CaCd2MgTe4(110) surface in I-4, No. 82 by r2SCAN => surface energy 0.32 J/m2